According to rev-vdW-DF2, an ordered monolayer of the alkyne C6H10 (R-C≡CH → RCC* + ½ H2, R = butyl) on bare Al(111) (4.84 molecules per nm², 1 per cell) (remark: not checked against measurements) has a work function of the uncoated surface of 4.30 eV.
According to rev-vdW-DF2, an ordered monolayer of the phosphonic acid C12H27O3P (R-PO(OH)2 → RPO3* + H2, R = dodecyl) on bare Ir(111) (3.93 molecules per nm², 1 per cell) (remark: not checked against measurements) has a work function of the uncoated surface of 5.78 eV.
At the optB88-vdW on rev-vdW-DF2 geometries level, an ordered monolayer of the carboxylic acid C9H18O2 (R-COOH → RCOO* + H*, R = octyl, H* on a surface anion) on bare RuO2(110) (2.55 molecules per nm², 1 per cell) (remark: not checked against measurements; r2SCAN+rVV10's magnetism here may be an artefact; noisy by about 0.05 eV) shows a work function of the uncoated surface of 5.75 eV.
At the optB88-vdW on rev-vdW-DF2 geometries level, an ordered monolayer of the thiol C6HF5S (R-SH → RS* + ½ H2, R = pentafluorophenyl) on bare Ag(111) (3.47 molecules per nm², 2 per cell) (remark: not checked against measurements; noisy by about 0.05 eV) shows a work function of the uncoated surface of 4.79 eV.
According to optB88-vdW on rev-vdW-DF2 geometries, an ordered monolayer of the alcohol C18H38O (R-OH → RO* + ½ H2, R = octadecyl) on Cu(100) (clean surface) (4.51 molecules/nm², 2 per cell) (remark: not checked against measurements; noisy by about 0.05 eV) has a work function of the uncoated surface of 4.83 eV.